Simulation summary

r²SCAN+rVV10 run on Rb2BaNpTe4 (P2/m) finished: theoretical min. direct gap = 0.62 eV, theoretical E_g^SOC = 0.46 eV
DFT-r2SCAN run on V6WCr (Cmmm) finished: magnetic moment per atom = 0.0 μB/atom
DFT-r2SCAN run on VSi2 (Fddd) finished: real permittivity ε′ at 633 nm = 14, imaginary relative permittivity (2nk) at 633 nm = 24
DFT-r2SCAN run on SrCaAgZn (F-43m) finished: real permittivity ε′ at 633 nm = -3.3, imaginary relative permittivity (2nk) at 633 nm = 4.3
r²SCAN+U run on Ca2Fe(PO4)2·4H2O (P-1) finished: 3d-projected electron count per Fe site in the occupied bands = 6.2, normalized first moment of the occupied Fe 3d projected density of states about the VBM = -2.98 eV, 1s-projected electron count per H site in the occupied bands = 0.4, normalized first moment of the occupied H 1s projected density of states about the VBM = -8.47 eV, 3p-projected electron count per P site in the occupied bands = 1.0, normalized first moment of the occupied P 3p projected density of states about the VBM = -6.16 eV
DFT-r2SCAN run on LaZn2 (Imma) finished: La 5d projected DOS at the Fermi level (states/eV per La atom) = 1.50, La 4f projected DOS at the Fermi level (states/eV per La atom) = 0.16, Zn 3d projected DOS at the Fermi level (states/eV per Zn atom) = 0.013
DFT-HSE06 run on Cu2PuS3 (P2_1/m) finished: theoretical min. direct gap = 0.39 eV
r²SCAN+rVV10 run on BaEuI4 (C2/c) finished: 5p-projected electron count per Ba site in the occupied bands = 6.0, normalized first moment of the occupied Ba 5p projected density of states about the VBM = -14.66 eV, 5d-projected electron count per Eu site in the occupied bands = 1.3, 4f-projected electron count per Eu site in the occupied bands = 7.0, normalized first moment of the occupied Eu 4f projected density of states about the VBM = -0.07 eV, 5p-projected electron count per I site in the occupied bands = 5.5
r²SCAN+U run on NiAlIrO6 (P-31c) finished: ħω_p = 1.66 eV, √⟨v_F²⟩ = 1.86 ×10⁵ m/s, ρλ = 34.7 ×10⁻¹⁶ Ω m², smallest intraband plasma frequency = 1.52 eV, maximum plasma frequency = 1.91 eV, resistivity × MFP along the best axis = 27.2 ×10⁻¹⁶ Ω m²
r²SCAN+U run on LaCeTi2O6 (Pmn21) finished: mean Bader charge on lanthanum atoms = 2.12 e, mean Bader charge on cerium atoms = 2.10 e, mean Bader charge on titanium atoms = 2.05 e, mean Bader charge on oxygen atoms = -1.38 e
DFT-r2SCAN run on Zr2Ag3Al2 (Cmmm) finished: ε_2 at 0.5 eV excluding the intraband (Drude) term = 50, ε_2 at 0.75 eV excluding the intraband (Drude) term = 42, ε_2 at 1 eV excluding the intraband (Drude) term = 37, ε_2 at 1.25 eV excluding the intraband (Drude) term = 34, ε_2 at 1.5 eV excluding the intraband (Drude) term = 29, ε_2 at 2 eV excluding the intraband (Drude) term = 22
DFT-r2SCAN run on YNi2Al (Pmma) finished: Y 4d projected DOS at the Fermi level (states/eV per Y atom) = 0.45, Ni 3d projected DOS at the Fermi level (states/eV per Ni atom) = 0.48, Al 3p projected DOS at the Fermi level (states/eV per Al atom) = 0.34